With DD-r2SCAN, we obtain for Si_C–Ge_Si in 4H-SiC in No. 186 (on the hexagonal site of Si and the quasi-cubic site of C, net spin 1 μB at charge +1 and 0 μB at charge 0) (remark: the same atoms are lower as another defect; such values missed their lab check) an emission linewidth at 0 K for electron capture by the +1 charge state of 0.40 eV.
Calculations on S on Si's site next to Se on Si's site in diamond cubic Si in Fd-3m (net spin 1 μB at charge +1 and 0 μB at charge 0) with DD-r2SCAN (remark: depends on the cell's size; such values missed their lab check) yield an emission linewidth at 0 K for electron capture by the +1 charge state of 0.04 eV and a full width at half maximum of the emission band at 0 K for hole capture at charge 0 of 0.05 eV.
Calculations on V_Ga–Ca_Ga in α-GaN (net spin 1 μB at charge +1 and 0 μB at charge 0) with HSE06 (remark: the same atoms are lower as another defect; such values missed their lab check) yield an emission linewidth at 0 K for electron capture by the +1 charge state of 0.42 eV.
With r²SCAN, we obtain for V_O–Ti_Ga in monoclinic Ga2O3 (on the Ga site with 6 O neighbours at a mean 2.00 Å and the O site with 3 Ga neighbours at a mean 1.87 Å, net spin 0 μB at charge +1 and 1 μB at charge 0) (remark: the pair isn't bound at some charges; the host also self-traps holes; such values missed their lab check) a full width at half maximum of the emission band at 0 K for hole capture at charge 0 of 0.50 eV.
Calculations on the Re_Ga defect in 3C-GaP (net spin 1 μB at charge +1 and 0 μB at charge 0) with HISS (remark: such values missed their lab check) yield an emission linewidth at 0 K for electron capture by the +1 charge state of 0.13 eV and a full width at half maximum of the emission band at 0 K for hole capture at charge 0 of 0.13 eV.
Calculations on N_i–Ti_Hf in m-HfO2 (net spin 0 μB at charge +1 and 1 μB at charge 0, in a metastable form at charge 0) with HSE06 (remark: one charge is never the lowest (negative U); such values missed their lab check) yield an emission linewidth at 0 K for electron capture by the +1 charge state of 0.55 eV.
With DD-r2SCAN, we obtain for the Co_Ti defect in anatase TiO2 (net spin 4 μB at charge -1 and 3 μB at charge -2) (remark: the host also self-traps holes; such values missed their lab check) a full width at half maximum of the emission band at 0 K for hole capture at charge -2 of 0.56 eV.
With HISS, we obtain for C on Al's site in α-Al2O3 in R-3c (net spin 1 μB at charge 0 and 0 μB at charge -1) (remark: it has rearranged away from the named sites; such values missed their lab check) a full width at half maximum of the emission band at 0 K for hole capture at charge -1 of 0.98 eV.
Calculations on Si on C's site next to a vacancy of C in C in Fd-3m (net spin 2 μB at charge 0 and 1 μB at charge -1) with r²SCAN (remark: such values missed their lab check) yield an emission linewidth at 0 K for electron capture by the 0 charge state of 0.13 eV and a full width at half maximum of the emission band at 0 K for hole capture at charge -1 of 0.19 eV.
With HISS, we obtain for W on Ga's site in zinc-blende GaAs in F-43m (net spin 2 μB at charge +1 and 1 μB at charge 0) (remark: the spin is unsure; such values missed their lab check) an emission linewidth at 0 K for electron capture by the +1 charge state of 0.10 eV and a full width at half maximum of the emission band at 0 K for hole capture at charge 0 of 0.10 eV.
With r²SCAN, we obtain for the Au_Hf defect in ordered Hf0.5Zr0.5O2 in No. 7 (net spin 1 μB at charge -2 and 0 μB at charge -3) (remark: it has rearranged away from the named sites; one vibration describes it poorly; the host also self-traps holes; such values missed their lab check) a full width at half maximum of the emission band at 0 K for hole capture at charge -3 of 0.38 eV.
Calculations on the Mo_Ge defect in tetragonal GeO2 (net spin 1 μB at charge +1 and 2 μB at charge 0) with HISS (remark: such values missed their lab check) yield an emission linewidth at 0 K for electron capture by the +1 charge state of 0.67 eV and a full width at half maximum of the emission band at 0 K for hole capture at charge 0 of 0.66 eV.
Calculations on C_Si–Al_Si in beta-Si3N4 (net spin 1 μB at charge 0 and 0 μB at charge -1, in a metastable form at charge -1) with HSE06 (remark: such values missed their lab check) yield an emission linewidth at 0 K for electron capture by the 0 charge state of 0.65 eV and a full width at half maximum of the emission band at 0 K for hole capture at charge -1 of 0.58 eV.
With r²SCAN, we obtain for the Ir_Al defect in wurtzite AlN in No. 186 (net spin 1 μB at charge +1 and 2 μB at charge 0) (remark: such values missed their lab check) an emission linewidth at 0 K for electron capture by the +1 charge state of 0.50 eV and a full width at half maximum of the emission band at 0 K for hole capture at charge 0 of 0.47 eV.
Calculations on the Fe_Y defect in cubic Y2O3 (on the Y site with 6 O neighbours at a mean 2.28 Å, net spin 5 μB at charge 0 and 4 μB at charge -1) with HSE06 (remark: the host also self-traps holes; such values missed their lab check) yield a full width at half maximum of the emission band at 0 K for hole capture at charge -1 of 0.59 eV.
Calculations on the Cu_Al defect in rhombohedral AlLaO3 (net spin 2 μB at charge 0 and 1 μB at charge -1) with DD-r2SCAN (remark: such values missed their lab check) yield an emission linewidth at 0 K for electron capture by the 0 charge state of 0.58 eV and a full width at half maximum of the emission band at 0 K for hole capture at charge -1 of 0.54 eV.
With HISS, we obtain for the Ir_Zr defect in monoclinic ZrO2 in No. 14 (net spin 0 μB at charge -1 and 1 μB at charge -2) (remark: a lower electronic state was found; one charge is never the lowest (negative U); one vibration describes it poorly; the host also self-traps holes; such values missed their lab check) a full width at half maximum of the emission band at 0 K for hole capture at charge -2 of 0.39 eV.
Calculations on V_Zn–W_In in monoclinic ZnGaInO4 in No. 10 (with its cations ordered, on the In site with 6 O neighbours at a mean 2.19 Å, net spin 0 μB at charge +1 and 1 μB at charge 0) with HSE06 (remark: such values missed their lab check) yield a full width at half maximum of the emission band at 0 K for hole capture at charge 0 of 0.47 eV.
Calculations on the N_O defect in cubic Sc2O3 in No. 206 (net spin 1 μB at charge +4 and 2 μB at charge +3, in a metastable form at charge +3) with r²SCAN (remark: it has rearranged away from the named sites; one charge is never the lowest (negative U); a lower electronic state was found; such values missed their lab check) yield an emission linewidth at 0 K for electron capture by the +4 charge state of 0.51 eV and a full width at half maximum of the emission band at 0 K for hole capture at charge +3 of 0.55 eV.
Calculations on the Te_O defect in cubic In2O3 (net spin 1 μB at charge +1 and 0 μB at charge 0) with HISS (remark: one charge is never the lowest (negative U); the host also self-traps holes; such values missed their lab check) yield a full width at half maximum of the emission band at 0 K for hole capture at charge 0 of 0.38 eV.